DFT results

OH-terminated amorphous TiO₂ (4.1 OH nm⁻²), reaction O-[C4H12NSi]* + MoO2Cl2 → O-MoOCl2(O[C4H12NSi])* at a full inhibitor layer of bis(dimethylamino)dimethylsilane (bound by SiMe2(NMe2)2 + H* → SiC4H12N* + C2H7N; 2.0 per nm²), less one molecule per cell,, simulation cell cross-section 1.46 nm² / optB88-vdW//r2SCAN+rVV10 (remark: not checked against measurements; one patch of a glass that a learned potential made) / ETS relative to the separated reactants -0.22 eV / activation barrier from the adsorbed state 0.82 eV / ΔE, separated reactants → adsorbed products -1.22 eV
the reaction Mo((CH3)3CN)Cl* → MoCl* + (CH3)3CN* on Mo(110) / harmonic transition-state theory on RPBE//rev-vdW-DF2 (remark: the saddle is mainly another motion than the bond's breaking) / log10 k_fwd (s⁻¹) at 200 °C 6.0 / log10 k_fwd (s⁻¹) at 300 °C 7.1 / log10 k_fwd (s⁻¹) at 400 °C 7.9 / log10 of the backward rate constant in site⁻¹ s⁻¹ at 300 °C and unit coverages 4.4